## overlayer of NH2 on Al-terminated RuAl(100), 1.07 nm² cell
rev-vdW-DF2 results
φ (coverage 0.9 nm⁻²): 3.18 eV
adsorbate Bader charge, averaged over the adlayer, at 0.9 adsorbates/nm²: -0.88 e
φ (coverage 3.7 nm⁻²): 2.71 eV
adsorbate Bader charge, averaged over the adlayer, at 3.7 adsorbates/nm²: -0.89 e
φ (coverage 5.6 nm⁻²): 2.95 eV
adsorbate Bader charge, averaged over the adlayer, at 5.6 adsorbates/nm²: -0.86 e

## monoclinic HfO2, Ni replacing Hf, charge -1, spin 1/2, about C1 symmetry, nucleus: O with 1 Ni at 1.86 Å and 2 Hf at 2.06 to 2.11 Å, 1.86 Å from the atom with the most spin
DD-PBE0 on HSE06 geometries results
remark: the ground state is unsure
¹⁷O hyperfine coupling (Axx + Ayy + Azz)/3: -2.92 MHz
¹⁷O axial hyperfine parameter b with A∥ = a + 2b: 6.08 MHz
eQV_zz/h at the ¹⁷O nucleus: -6.24 MHz
Voronoi spin population of the atom: -0.045 electrons

## gas-phase reaction TiCp(OMe)3 + NH3 → TiCp(NH2)(OMe)2 + MeOH
CCSD(T)//PBE0-D3(BJ) results
remark: not checked against measurements; the barrier from the reactants' complex may be much higher
one-step enthalpic barrier at 298 K, measured from the isolated reactants: 62.8 kJ mol⁻¹

## am-InGaZnO4, O atom (bonded to 2 In, 1 Ga and 1 Zn; 3.01 Å from the defect) at interstitial H (charge -1; as a hydroxyl; nearest metals Zn at 2.3 Å, Ga at 2.4 Å, Zn at 2.6 Å, Ga at 2.7 Å and Zn at 2.7 Å)
HSE06 on r²SCAN geometries results
remark: such values missed their lab check; a learned potential made the glass; the structure isn't a minimum in HSE06; it may ionize in a larger cell; metals trap two of the electrons, and in HSE06 such forms are almost never as stable as charge +1; includes a lasting rearrangement of the glass; the sign means little, as η is near 1
C_Q(¹⁷O): -1.75 MHz

## Ti(C6H6) adsorbed on Si-terminated C49-TiSi2(021) (axes a < c < b)
rev-vdW-DF2 results
remark: this method missed its lab check
ΔEf (vs. Ti(s), CH4(g), H2(g)): 3.71 eV

## H-terminated Si(100)-(2×1) (one H per dimer atom), etch step (*Si)2(*SiH)SiBr + H2O(g) → (*Si)2SiBr(OH) + *SiH2 (H2O breaking the Si-Si dimer bond), 1.18 nm² cell
HSE06-D3(BJ)//r²SCAN+rVV10 results
remark: not checked against measurements
reactant adsorption energy (negative if bound): -0.26 eV
ΔE_rxn from isolated reactants to product: -0.68 eV

## Mo(CO)6-treated amorphous Ta2O5 (4.7 OH/nm², Mo(CO)5 adsorbed, CO released), reaction Mo(CO)5* + H2 → Mo(CO)5(H2) (which leaves the surface), 1.27 nm² cell
rev-vdW-DF2//r²SCAN+rVV10 results
remark: not checked against measurements; one patch of a glass that a learned potential made; the slab has a lower form
activation barrier relative to the adsorbed state: 0.71 eV
transition-state level, with the zero of energy at the separated reactants: 0.61 eV
adsorbed-product state energy with respect to the isolated reactants: 0.24 eV
reaction energy from the separated reactants to the separated products: 0.81 eV
energy required to desorb the gaseous product: 0.57 eV

## bare (110) face of tungsten, reaction [S]* + Ta(NtBu)(NMe2)3 → NMe2* + [S]Ta(NtBu)(NMe2)2* (Ta(NtBu)(NMe2)3 = (tert-butylimido)tris(dimethylamido)tantalum) at a full inhibitor layer of butanethiol (bound by BuSH → C4H9* + S* + ½ H2; 2.7 per nm²), 1.48 nm² cell
optB88-vdW//r²SCAN+rVV10 results
remark: not checked against measurements
adsorbed-product state energy with respect to the isolated reactants: -0.14 eV

## single Ru adatom on bare rutile TiO2(110), unreacted with the surface
PBEsol results
remark: the same calculation in r2SCAN+rVV10 missed its lab check; depends on the slab's thickness
Eb = E_slab + E_atom − E_slab+atom: 3.31 eV

## α-cristobalite SiO2(101) with 4.9 single silanols per nm², reaction O-SiH2(NEt2)* + OH → O-SiH(NEt2)* + H2O (hydrogen abstraction by a radical; following O-H* + SiH2(NEt2)2 → O-SiH2(NEt2)* + HNEt2; the grafted Si is bonded to one O of the surface), 1.63 nm² cell
r²SCAN+rVV10 results
E_HOMO − E_vac of the slab before the reaction step: -6.23 eV
energy of the slab's lowest unoccupied state relative to the vacuum level before reaction: -1.05 eV
highest occupied orbital energy E_HOMO of the reacted slab (vacuum level at zero, any gaseous product desorbed): -4.86 eV
lowest unoccupied eigenvalue of the final-state slab (E_vac = 0, any gas-phase product removed): -2.55 eV

## bare Ru(0001), ordered monolayer of the thiol C12H26S (R-SH → RS* + ½ H2, R = dodecyl), 5.29 molecules per nm², 1 per cell
optB88-vdW on rev-vdW-DF2 geometries results
remark: this kind of calculation missed its lab check; such changes were mostly too negative; noisy by about 0.05 eV
ΔΦ: -2.41 eV

## gas-phase Co⁻ loss from Co(SiH3)⁻ with SiH3 as the neutral fragment
ωB97M-V//ωB97X-D3(BJ) results
remark: not checked against measurements; the double hybrid and the other functionals disagree; a ground state's spin is unsure
0 K dissociation energy: 2.42 eV